1. CuAlC4N4 (space group P-43m): DFT (PBEsol) (remark: doubtful) orientationally averaged effective hole mass (harmonic average) 4.379 m_e